tetragonal (P42/nmc) ZrO2:Sm with Sm at a cation-site fraction of 12.5% and compensating V_O at an O-site fraction of 3.12%, no applied stress, one SQS realization with cell contents Zr28Sm4O62 | r²SCAN+rVV10 (remark: the cell is held, and may deform if free) | average Z*_Born(Sm) 4.10 e | average Z*_Born(Zr) 5.39 e | average Z*_Born(O) -2.70 e
tetragonal (P42/nmc) HfO2:Sm with Sm at a cation-site fraction of 12.5% and compensating V_O at an O-site fraction of 3.12%, no applied stress, one SQS realization with cell contents Hf28Sm4O62 | r²SCAN+rVV10 (remark: the tetragonal cell is distorted, and is tetragonal only on average; nearer to cubic than to tetragonal) | average Z*_Born(Sm) 4.10 e | average Z*_Born(Hf) 5.21 e | average Z*_Born(O) -2.62 e